Calculations on rhombohedral BC₂V₆ (space group R3̄) ((0001) in-plane biaxial strain of +0.5%) with PBEsol yield a density of states within about 0.2 eV of the Fermi level of 0.852 states/eV per atom, an energy relative to the unstrained cell of 0.728 meV/atom and a mean in-plane stress, positive in tension of 2.483 GPa. Calculations on SrTiH4 (space group R-3m) (at 6 GPa) with WC yield a density of states within about 0.2 eV of the Fermi level of 0.334 states/eV per atom. Calculations on tetragonal Pu₂Rh₂In (space group P4/mbm) with r2SCAN yield a density of states within about 0.2 eV of the Fermi level of 1.230 states/eV per atom, a spin polarisation near the Fermi level of 65.84 % and a largest spin moment on one atom of 4.672 μB. With LDA, we obtain for rhombohedral CoPd₅ (space group R32) ((0001) in-plane biaxial strain of -1%) a density of states within about 0.2 eV of the Fermi level of 1.370 states/eV per atom, a spin polarisation near the Fermi level of -58.81 % and a largest spin moment on one atom of 2.088 μB. With PBEsol, we obtain for monoclinic ZrTi₂VC₄ (space group C2/m) ((001) in-plane biaxial strain of -2.4%) (remark: doubtful: the average over energy may be far from the value at the Fermi level itself, and can even change the other way) a density of states within about 0.2 eV of the Fermi level of 0.279 states/eV per atom. Calculations on orthorhombic CoPtAgCu (space group Pmm2) (lattice parameters set to CoNiAgCu values) with PBEsol+SOC yield a density of states within about 0.2 eV of the Fermi level of 0.997 states/eV per atom, a largest spin moment on one atom of 1.467 μB and a largest orbital moment on one atom, in size of 0.138 μB. Calculations on tetragonal VSiP (space group P4/nmm) with LDA yield a density of states within about 0.2 eV of the Fermi level of 0.208 states/eV per atom. With PBEsol+SOC, we obtain for tetragonal Sc₂ZrCo₃ (space group P4/mmm) (remark: doubtful) a density of states within about 0.2 eV of the Fermi level of 0.682 states/eV per atom.